First-principles data

Task: estimate the r2SCAN with HSE06 band edges + a polaron self-interaction correction result for a Bi-for-Si substitution in orthorhombic Si₂CN₄ (space group No. 41) (μ_Bi − μ_Bi(elemental) = 0 eV, μ_Si − μ_Si(elemental) = -2.98 eV) (remark: the host itself is unstable; the chemical potentials are unsure; not converged with the cell's size; not checked against measurements).
Answer: defect formation energy at the valence band maximum (q = 0) 2.91 eV

Q: What does r2SCAN with HSE06 band edges give for a Sb-for-Al substitution in cubic ordered Ga₀.₇₅Al₀.₂₅P (space group No. 215) (chemically ordered alloy, growth conditions giving the lowest formation energy, Δμ(Sb) = 0 eV, Δμ(Al) = -1.49 eV with respect to elemental Sb and Al) (remark: not checked against measurements)?
A: The defect formation energy at the valence band maximum (q = +2) is -0.28 eV, the defect formation energy at the valence band maximum (q = +1) is 0.83 eV, the defect formation energy at the valence band maximum (q = 0) is 2.38 eV, the defect formation energy at the valence band maximum (q = -1) is 4.70 eV, the defect formation energy at the valence band maximum (q = -2) is 7.29 eV and the ΔH_f (E_F = E_VBM + E_g/2) is 1.97 eV.

Q: What does r2SCAN with HSE06 band edges give for a Pt interstitial defect in cubic BP (at the chemical-potential limit giving the lowest formation energy, Δμ(Pt) = -0.97 eV (elemental reference)) (remark: a lower state may be missing; an unsure finite-size correction; not checked against measurements)?
A: The defect formation energy at the valence band maximum (q = +2) is 6.92 eV.

Task: estimate the r2SCAN with HSE06 band edges result for a Li-for-Al substitution in cubic ordered Ga₀.₂₅Al₀.₇₅P (space group No. 215) (chemically ordered alloy, growth conditions giving the lowest formation energy, Δμ(Li) = -1.19 eV, Δμ(Al) = -1.38 eV with respect to elemental Li and Al) (remark: an unsure finite-size correction; not checked against measurements).
Answer: defect formation energy at the valence band maximum (q = +4) 2.01 eV